Calculated properties

crystal & space group & case & method & remark & result \\
\hline
Cu₂ZnSiTe₂S₂ & Fmm2 & - & r2SCAN+rVV10 & - & atomic volume 21.7 Å3/atom \\
Ti2V4O9 & P-3c1 & - & r2SCAN & - & G 95 GPa; Young's modulus 248 GPa \\
ScMnPt₆ & Fm-3m & - & r2SCAN & - & net magnetic moment μ 0.00 μB/atom \\
Ti₂CO & R-3m & - & r2SCAN & - & calculated band gap 0.00 eV \\
Sc₁₆SnGe₁₅O₅₆ & R-3m & - & r2SCAN & - & atomic volume 10.2 Å3/atom \\
MgNi2Si2 & Cmcm & (001) surface & RPA, on RPBE's structures & - & adsorption energy of CO in the random phase approximation -0.29 eV \\
Y₅In₂O₂ & Imma & - & r2SCAN & - & K_0 74 GPa \\
CeCu₄Al & Cmmm & - & PBEsol & - & net magnetic moment μ 0.10 μB/atom \\
RaV₂O₆ & Pnma & - & r2SCAN & - & G 30 GPa; Young's modulus 75 GPa \\
LiPd5Cu2 & I4/mmm & - & r2SCAN & - & G 55 GPa; Young's modulus 148 GPa \\
Sc₃GeN₂ & P6₃/mmc & - & r2SCAN & - & net magnetic moment μ 0.00 μB/atom \\
La₂RuIn₈ & P4/mmm & - & r2SCAN+rVV10 & - & K_0 70 GPa \\
NbGa₃ & Pm-3m & - & r2SCAN & - & ΔE_f -0.12 eV per atom \\
TaPd₆Pt & I4/mmm & - & r2SCAN & - & G 82 GPa; Young's modulus 218 GPa \\
CaAc₂S₄ & I-42d & - & r2SCAN & - & net magnetic moment μ 0.00 μB/atom \\
PaB₄ & P4/mbm & no spin & r2SCAN+rVV10 & - & mass per unit volume 9.07 g/cm^3; cohesive energy of the solid 7.06 eV per atom; total density of states (TDOS) at E_F 0.468 per eV per atom \\
kyawthuite (BiSbO₄) & - & - & G0W0@r2SCAN (with r2SCAN's spin-orbit coupling added) & - & calculated min. direct gap (G0W0, incl. SOC) 4.48 eV; calculated offset of the smallest direct gap above the band gap in G0W0 with SOC 0.04 eV \\
Sc₄BSe₃ & Cmmm & - & r2SCAN & - & ΔE_f -1.56 eV per atom \\
Bi₂NiO₆ & P4₂/mnm & (103) facet & r2SCAN+U+rVV10 & - & surface energy 1.27 J m-2 \\
TiNb₄C₄ & C2/m & - & r2SCAN & - & G 154 GPa; Young's modulus 382 GPa \\
Nb₂Mo₂AlC₃ & P6₃/mmc & - & LDA & - & mass per unit volume 7.60 g/cm^3; decomposition energy ΔE_d (compound minus competing phases) 18 meV per atom; total density of states (TDOS) at E_F 0.49 per eV per atom \\
Mg₂Ag₆Ga₃ & P-1 & (-111) facet & r2SCAN & - & surface energy 0.85 J m-2 \\
orthorhombic CaVO₃ & - & (010) facet & r2SCAN & on the CaO side of (010), next to Ca and O & H₂ dissociated-state energy with the fragments next to each other (r2SCAN meta-GGA) -0.07 eV \\
ordered NiGe₀.₅Si₀.₅ & P2₁/m & Hᵢ defect & r2SCAN & - & E_b of one added H atom -1.02 eV; partial atomic volume of a single added H atom 3.7 Å³; total magnetic moment of the cell with one extra H atom relative to the pristine cell 0.00 Bohr magnetons \\
Hf₃AuC₂ & P6₃/mmc & - & r2SCAN & - & G 84 GPa; Young's modulus 218 GPa \\
CsHg₂Pb₄ & Cmmm & - & r2SCAN+rVV10 & - & G 9 GPa; Young's modulus 24 GPa \\
BiIn₄Te₃ & I4/mmm & Beᵢ defect & r2SCAN+rVV10 & - & E_b of one added Be atom -1.30 eV; partial atomic volume of a single added Be atom 24.4 Å³; total magnetic moment of the cell with one extra Be atom relative to the pristine cell 0.00 Bohr magnetons \\
TiPd₅Ge & P4/mmm & (101) facet & r2SCAN & - & surface energy 1.64 J m-2 \\
MgTi4N5 & I4/m & - & r2SCAN & - & ΔE_f -1.81 eV per atom \\
Pd₂CuAl₄ & P4/mmm & - & r2SCAN & - & ΔE_f -0.60 eV per atom \\
Ac₂InTe & Cmcm & - & r2SCAN & - & mass per unit volume 7.73 g/cm^3; cohesive energy of the solid 4.13 eV per atom \\
K₃BaNb₄O₁₂ & Im-3m & Vac_O (q = 0) defect & r2SCAN & - & ΔM_tot per vacancy 0.00 Bohr magnetons \\